[HSE] amorphous Ta2O5, Au_i (remark: this method failed its lab check; a learned potential made the glass): standard deviation of the (+3/+2) charge transition level above the VBM across sites = 0.19 eV, standard deviation of the (+2/+1) charge transition level above the VBM across sites = 0.37 eV, standard deviation of the (+1/0) charge transition level above the VBM across sites = 0.32 eV, standard deviation of the (0/-1) charge transition level above the VBM across sites = 0.32 eV, standard deviation of the (+3/+1) charge transition level above the VBM across sites = 0.23 eV, standard deviation of the (+1/-1) charge transition level above the VBM across sites = 0.11 eV